Q: What does DFT (r2SCAN) give for YTiRuSi$_{2}$ (yttrium titanium ruthenium silicide) (I$\bar{4}$m2, tetragonal)?
A: The field gradient Vzz (Ru) is 5.05 ×10²¹ V/m², the field gradient's asymmetry (Ru) is 0.00, the quadrupole coupling size (Ru) is 56.2 MHz, the highest NQR line (Ru) is 16.9 MHz, the field gradient Vzz (Si) is -2.38 ×10²¹ V/m² and the field gradient's asymmetry (Si) is 0.58.

Q: What does r2SCAN+U shifted to the HSE06 gap give for NaCaMoF$_{6}$ (sodium calcium molybdenum fluoride) (P$\bar{3}$1c, trigonal)?
A: The onset of direct absorption at 1 per μm is 6.71 eV, the calculated onset above band gap is 2.14 eV, the onset of direct absorption at 10 per μm is 7.90 eV, the direct absorption at 589 nm is 0.00 per μm and the efficiency of an ideal solar cell 0.5 μm thick by direct absorption is 0.0 %.

Task: estimate the r2SCAN+rVV10 result for TlTeF$_{5}$ (Pnma, orthorhombic).
Answer: field gradient Vzz (Tl) 1.14 ×10²¹ V/m², field gradient's asymmetry (Tl) 0.16, field gradient Vzz (Te) -36.6 ×10²¹ V/m² and field gradient's asymmetry (Te) 0.02

Q: What does DFT (r2SCAN) give for CaPt5Sb2 (Immm)?
A: The mean Bader basin volume (Ca) is 14.0 Å³, the mean Bader basin volume (Pt) is 21.1 Å³ and the mean Bader basin volume (Sb) is 18.6 Å³.